Calculated properties

| compound | symmetry | theory | result |
|---|---|---|---|
| Ta2Ni4O9 | P-3c1 | Boltzmann equation in r2SCAN+U | relative coherence contribution to the lattice thermal conductivity at 300 K (r2SCAN+U) 5 %; r2SCAN+U average phonon linewidth-to-frequency ratio at 300 K 2.1 % |
| scheelite-type barium molybdate | - | Boltzmann equation in r2SCAN+U | relative coherence contribution to the lattice thermal conductivity at 300 K (r2SCAN+U) 9 %; κ_lat anisotropy ratio (max/min) at 300 K from BTE calculations using r2SCAN with a Hubbard U correction 1.23; minimum over directions of the lattice thermal conductivity κ_l at 300 K from Boltzmann transport using r2SCAN with a Hubbard U correction 2.29 W/mK; r2SCAN+U average phonon linewidth-to-frequency ratio at 300 K 2.3 %; directionally averaged κ_L at 300 K (BTE, r2SCAN+U) 2.63 W/mK |